Calculated properties

Calculations on Pca2₁ ZrO2:N (3.12% anion-site substitution, 1.56% of O sites vacant for charge compensation) ((001) film at +2% biaxial strain, Zr32O61N2 cell, uniform polarization reversal through the tetragonal structure) with r2SCAN+rVV10 (remark: not checked against measurements; the tetragonal structure is distorted) yield an energy of the reversed state relative to the start, with the dopants left in place of 9.6 meV per formula unit and a spontaneous polarization (half the charge switched along c) of 41.8 μC/cm². With r2SCAN+rVV10 with HSE06 band edges, we obtain for Ag incorporated on the As sublattice in α-As2Se3 (on the 4e site with 3 Se neighbours at a mean 2.42 Å) (remark: a further charge may be stable) a highest stable charge of 2 e and a lowest stable charge of -2 e.